DFT results

When the Ruddlesden–Popper (RP) compound Ca4Hf3O10 (monodomain epitaxial (001) film, misfit strain 0%, P21/c symmetry, a ≤ b in the ideal RP setting, at 0 K and constant strain) is calculated with r2SCAN+rVV10 with PBEsol's Born charges and ε∞ (remark: not checked against measurements; the Ruddlesden-Popper cell can't hold tilts that may lower it), the ΔD/(ε0 ΔE) normal to the film between E = ±1 MV/cm is 21.5, the through-thickness polarization induced by a 1 MV/cm field is 1.82 μC cm⁻² and the capacitive energy density at 1 MV/cm (E ⊥ film plane) is 0.92 J/cm³. When perovskite BaZrO3 with 2 Na for Ba and 1 O vacancy in 8 formula units (lowest arrangement found, stress-free, space group Pmm2, pseudocubic axes a ≤ b ≤ c, single domain at 0 K and fixed strain) is calculated with DFT (LDA) (remark: not checked against measurements; the field probably drives it into or near another form; the cell is polar, so this may be a frozen ferroelectric's response; its symmetry isn't settled), the differential permittivity along b averaged over fields from −1 to +1 MV/cm is 85.0, the b-axis polarization induced by an electric field of 1 MV/cm is 7.44 μC cm⁻² and the volumetric capacitive energy density at 1 MV cm⁻¹ along b is 3.63 J/cm³. We ran DFT (PBEsol) on perovskite BaTiO3 with 1 Zn for Ba in 8 formula units (stress-free, space group P4mm, pseudocubic axes a ≤ b ≤ c, single domain at 0 K and fixed strain) (remark: the same calculation in r2SCAN+rVV10 missed its lab check; the cell is polar, so this may be a frozen ferroelectric's response) and found that its differential permittivity along b averaged over fields from −1 to +1 MV/cm is 118, its b-axis polarization induced by an electric field of 1 MV/cm is 10.35 μC cm⁻² and its volumetric capacitive energy density at 1 MV cm⁻¹ along b is 4.43 J/cm³. When a perovskite (BaTiO3)_8 cell with 1 O missing and Na occupying 2 of the Ba positions (most stable configuration found, fully relaxed, Pm symmetry, pseudocubic a ≤ b ≤ c, clamped single-domain values at 0 K) is calculated with DFT (LDA) (remark: the same calculation in r2SCAN+rVV10 missed its lab check; the cell is polar, so this may be a frozen ferroelectric's response), the ΔD/(ε0 ΔE) along a between E = ±1 MV/cm is 166, the induced dipole moment per unit volume along a at 1 MV/cm is 14.60 μC cm⁻² and the a-axis stored energy density U at 1 MV/cm is 5.38 J/cm³. When Sr/Zr co-doped BaTiO3 perovskite (4 Sr replacing Ba and 4 Zr replacing Ti per 8 f.u.) (single-domain crystal at 0 K modeled by one zero-stress SQS, strain held fixed, space group P1, pseudocubic lattice constants a ≤ b ≤ c) is calculated with r2SCAN+rVV10 with PBEsol's Born charges and ε∞ (remark: this method missed its lab check; the cell is polar, so this may be a frozen ferroelectric's response), the ΔD/(ε0 ΔE) along a between E = ±1 MV/cm is 63.4, the change in a-axis polarization from 0 to 1 MV/cm for the field polarity with the smaller response is 5.07 μC cm⁻², the energy storage density (ESD) at 1 MV/cm in the stiffer of the ±a directions is 2.45 J/cm³, the induced polarization along the a axis at 1 MV/cm for the softer field polarity is 5.98 μC cm⁻² and the dielectric energy density under 1 MV/cm applied in the more polarizable sense along a is 3.07 J/cm³. When a BaTiO3–BaSnO3 perovskite superlattice with (111) orientation (period of 2 + 2 cation planes, relaxed to zero stress, R-3m, pseudocubic frame with a ≤ b ≤ c, mechanically clamped single-domain response at 0 K) is calculated with r2SCAN+rVV10 with PBEsol's Born charges and ε∞ (remark: this method missed its lab check; its symmetry isn't settled), the cross-plane relative permittivity εr between applied fields of ±1 MV/cm is 39.1, the induced polarization perpendicular to the layers at E = 1 MV/cm is 3.38 μC cm⁻² and the energy storage density at 1 MV/cm perpendicular to the layers is 1.69 J/cm³. When perovskite (SrZrO3)_8 containing 4 substitutional Hf at Zr positions (1 SQS cell, unstressed, sp. gr. P-1, apc ≤ bpc ≤ cpc, monodomain, 0 K, const. strain) is calculated with r2SCAN+rVV10 with PBEsol's Born charges and ε∞ (remark: not checked against measurements), the ΔD/(ε0 ΔE) along a between E = ±1 MV/cm is 31.6, the induced dipole moment per unit volume along a at 1 MV/cm is 2.71 μC cm⁻² and the a-axis stored energy density U at 1 MV/cm is 1.34 J/cm³. When a perovskite (BaZrO3)_8 cell with 1 O missing and Ga occupying 2 of the Zr positions (lowest-energy configuration found, zero stress, Amm2, pseudocubic axes a ≤ b ≤ c, single domain at 0 K, clamped strain) is calculated with DFT (LDA) (remark: not checked against measurements), the dielectric constant along c between fields of ±1 MV/cm is 45.3, the induced polarization along c at 1 MV/cm is 3.93 μC cm⁻² and the dielectric energy density at an applied field of 1 MV/cm in the c direction is 1.96 J/cm³. We ran DFT (PBEsol) on rutile TiO2 with 1 Ti replaced by In and 1 interstitial hydrogen in a supercell of 16 formula units (lowest-energy arrangement identified, unstressed, P1, a ≤ b in the ideal rutile setting, single-domain constant-strain response at 0 K) (remark: the same calculation in r2SCAN+rVV10 missed its lab check; the rutile cell can't hold a distortion that may lower it; the cell is polar, so this may be a frozen ferroelectric's response; undoped rutile TiO2 comes out much too soft) and found that its dielectric constant along c between fields of ±1 MV/cm is 311, its field-induced polarisation along c at 1 MV/cm, stiffer sense is 19.03 μC cm⁻², its volumetric energy density stored at a c-axis bias of 1 MV/cm of the stiffer polarity is 7.86 J/cm³, its field-induced polarisation along c at 1 MV/cm, softer sense is 35.82 μC cm⁻² and its volumetric energy density stored on charging to 1 MV/cm along c with the softer bias polarity is 13.33 J/cm³.